Computed values

KLi3PbO4 in P-1, holes by r²SCAN+SOC (remark: The holes are so heavy that they may hop rather than move in bands, which the calculation assumes) → thermoelectric power at 300 K and a carrier density of 1e+18 cm⁻³ 767 μV/K, thermoelectric power at 300 K and a carrier density of 1e+19 cm⁻³ 568 μV/K, thermoelectric power at 300 K and a carrier density of 1e+20 cm⁻³ 371 μV/K, thermoelectric power at 300 K and a carrier density of 1e+21 cm⁻³ 178 μV/K
monoclinic Pd4Ti2HfAs4 in Pm, no. 6, hole carriers by r²SCAN+SOC (remark: The undoped crystal's own electrons and holes change the coefficient by 10 μV/K or more up to 10²⁰ per cm³ at 300 K, up to 10²¹ at 600 K and up to 10²¹ at 900 K, and the second set's often at heavier doping and lower temperature too. Those values, of which some even have their sign reversed, hang on the overlap, and on giving electrons and holes the same relaxation time. r2SCAN can close a real gap. HSE06 gives these bands no gap) → thermoelectric power at 300 K and a carrier density of 1e+18 cm⁻³ -4 μV/K, thermoelectric power at 300 K and a carrier density of 1e+19 cm⁻³ -3 μV/K, thermoelectric power at 300 K and a carrier density of 1e+20 cm⁻³ 6 μV/K, thermoelectric power at 300 K and a carrier density of 1e+21 cm⁻³ 39 μV/K